Calculated properties

SiO$_{2}$/GaN (polar faces), Ga atom (bonded to 2 O at 1.83 to 2.06 Å and 2 N at 1.90 Å; 2.0 Å from the defect's centre; 0.8 Å into the GaN from the interface at the Ga face (0001) of GaN) at an N vacancy (charge +3; 1.3 Å into the GaN from the interface at the Ga face (0001) of GaN) in a stack by PBEsol ΔSCF on HSE06 geometries (remark: atoms' shifts narrowly missed their lab check; one small model of the interface; includes a wider rearrangement of the stack; atoms move off their sites) => final-state contribution to the Ga 2p core-level shift relative to the same atom without the defect 0.01 eV